Calculations on conduction electrons in ordered Sr0.5Ca1.5Sn (Pmc21, no. 26) with HSE06 with spin–orbit coupling yield a max. power factor/τ (T = 300 K) of 9.3 ×10¹⁰ W/(m K² s), a max. power factor/τ (T = 600 K) of 27 ×10¹⁰ W/(m K² s) and a max. power factor/τ (T = 900 K) of 48 ×10¹⁰ W/(m K² s).